MACE-MPA-0 (machine-learned potential) predicts that InPd$_{2}$SnBi (No. 12) has a volume of 23.2 Å³/atom.
r2SCAN+rVV10 predicts that La$_{2}$RhIn$_{4}$Pb$_{2}$ (No. 139) (same cell size and shape as La$_{2}$RhIn$_{4}$Ge$_{2}$) has a density of states within about 0.2 eV of the Fermi level of 0.339 states/eV per atom.
PET-MAD-S 1.6 (machine-learned potential) predicts that Cu2ZnPbS2Se2 (Fmm2) has a bulk modulus of 63 GPa.
r2SCAN meta-GGA gives Tl2PBi (I-42d) (+3% shear strain between [001] and [110]) a mean distance to the nearest neighbour of 2.723 Å, a shortest distance from Tl to its first shell of neighbours of 2.644 Å and a longest distance from Tl to its first shell of neighbours of 2.985 Å.